Calculations on MoCu₃ [Pm-3m] (on the lattice of MoZn3) with WC yield a DOS near EF (about ±0.2 eV) of 1.694 states/eV per atom, an average Fermi velocity of 1.720 10⁵ m/s, an electron spin polarization in an energy window around EF of -50.47 % and a maximum site-projected spin moment of 0.911 Bohr magnetons.